Computed values

[derived from AMSET without the carriers' screening of phonons (r²SCAN's bands fitted to HSE06's, with spin-orbit coupling), and from the phonons' Boltzmann equation (r²SCAN+rVV10)] Pb2P2Se6 [P21/c]: ZT_max (p-type, T = 900 K, κph scaled from 300 K) = 0.96
[derived from AMSET without the carriers' screening of phonons (r²SCAN's bands fitted to HSE06's, with spin-orbit coupling), and from the phonons' Boltzmann equation (r²SCAN+rVV10)] Mg₂ZnTe₃ [Cc, #9]: ZT_max (p-type, T = 900 K, κph scaled from 300 K) = 0.323
[derived from AMSET without the carriers' screening of phonons (r²SCAN's bands fitted to HSE06's, with spin-orbit coupling), and from the phonons' Boltzmann equation (r²SCAN)] Mg₂AsN₃ [Cmc2₁, #36]: ZT_max (p-type, T = 900 K, κph scaled from 300 K) = 0.0467
[derived from AMSET without the carriers' screening of phonons (r²SCAN's bands fitted to HSE06's, with spin-orbit coupling), and from the phonons' Boltzmann equation (r²SCAN+rVV10)] Cs₂AgTaTe₄ [Fddd, #70]: ZT_max (p-type, T = 900 K, κph scaled from 300 K) = 1.04
[derived from AMSET without the carriers' screening of phonons (r²SCAN's bands fitted to HSE06's, with spin-orbit coupling), and from the phonons' Boltzmann equation (r²SCAN+rVV10)] chalcopyrite BeSnP₂: ZT_max (p-type, T = 900 K, κph scaled from 300 K) = 0.374
[derived from AMSET without the carriers' screening of phonons (r²SCAN's bands fitted to HSE06's, with spin-orbit coupling), and from the phonons' Boltzmann equation (r²SCAN)] Ba₂YInTe₅ [Cmc2₁, #36]: ZT_max (p-type, T = 900 K, κph scaled from 300 K) = 0.586
[derived from AMSET without the carriers' screening of phonons (r²SCAN's bands fitted to HSE06's, with spin-orbit coupling), and from the phonons' Boltzmann equation (r²SCAN+rVV10)] Hg₂Cd₂ZnTe₅ [C2, #5], temperature: 300: ZT_max (p-type, T = 900 K, κph scaled from 300 K) = 1.93
[derived from AMSET without the carriers' screening of phonons (r²SCAN's bands fitted to HSE06's, with spin-orbit coupling), and from the phonons' Boltzmann equation (r²SCAN)] Tl₂Cu₂HfS₄ [C2/m, #12]: ZT_max (p-type, T = 900 K, κph scaled from 300 K) = 0.95
[derived from AMSET without the carriers' screening of phonons (r²SCAN's bands fitted to HSE06's, with spin-orbit coupling), and from the phonons' Boltzmann equation (r²SCAN)] Ag₂BeSiTe₄ [I4̄, #82]: ZT_max (p-type, T = 900 K, κph scaled from 300 K) = 1.751
[derived from AMSET without the carriers' screening of phonons (r²SCAN's bands fitted to HSE06's, with spin-orbit coupling), and from the phonons' Boltzmann equation (r²SCAN+rVV10)] MgZn₂Te₃ [Cc, #9]: ZT_max (p-type, T = 900 K, κph scaled from 300 K) = 0.37
[derived from AMSET without the carriers' screening of phonons (r²SCAN's bands fitted to HSE06's, with spin-orbit coupling), and from the phonons' Boltzmann equation (r²SCAN+rVV10)] Cd₂TeS [P3m1, #156]: ZT_max (p-type, T = 900 K, κph scaled from 300 K) = 0.54
[derived from AMSET without the carriers' screening of phonons (r²SCAN's bands fitted to HSE06's, with spin-orbit coupling), and from the phonons' Boltzmann equation (r²SCAN)] LaCdAsO [P4/nmm]: ZT_max (p-type, T = 900 K, κph scaled from 300 K) = 0.59